Calculated properties

Crystal  Symmetry  Theory  Remark  Adsorption energy of C less that of O by r2SCAN [eV]
orthorhombic YNiAl3  Pnma  r2SCAN  +4.21 eV on another face  3.98